According to HSE06, ThTeF2 in Pmmn has an a-axis length of 4.191 angstrom, a length of lattice vector b of 5.787 angstrom, a unit cell dimension c of 6.383 angstrom, a ρ_calc of 8.529 g/cc, a ⟨dNN⟩ of 2.653 angstrom and a distance from tellurium to the closest atom in its first coordination shell of 3.223 angstrom.

At the optB86b-vdW level, orthorhombic B1 Mo1 W1 in No. 63 shows an average volume per atom of 12 A^3/atom.

At the PET-OMAD-S (machine-learned potential) level, Ni₃In₂Se₂ shandite (-1.5% biaxial strain in the (11-20) plane) (remark: without LO-TO splitting) shows a highest Γ-point phonon frequency of 340 cm⁻¹.

At the PBEsol level, trigonal Al2 Mg1 O6 Zr1 in No. 164 shows a theoretical band gap of 1.8 eV.

According to r2SCAN, tetragonal C1 Li1 Ni1 Rh2 in No. 123 has an average DOS within approximately ±0.2 eV of the Fermi level of 0.808 states/eV per atom.

At the vdW-DF3-opt2 level, Ag3AuS2 in R32 shows a theoretical band gap of 1.0 eV.

According to PET-OMat-S (machine-learned potential), KCP in Cc (remark: doubtful: it relaxed to a cell whose proportions differ from the given one's by over 8%) has a Voigt–Reuss–Hill shear modulus of 2.97 GPa, a Hill Young's modulus EH of 7.85 GPa, a Voigt-Reuss-Hill Poisson ratio ν_VRH of 0.323, a longitudinal acoustic velocity (polycrystalline average) of 2.860 km s⁻¹, a transverse sound velocity vt of the polycrystalline aggregate of 1.462 km s⁻¹ and a θD from elastic constants of 152.4 K.

According to LDA, cubic Al2 Ni1 Pt1 in No. 225 (on the lattice of NiCuAl2) has an average DOS within approximately ±0.2 eV of the Fermi level of 0.350 states/eV per atom, a Fermi-surface average of vF of 8.483 10⁵ m/s and a maximum site-projected spin moment of 0.000 Bohr magnetons.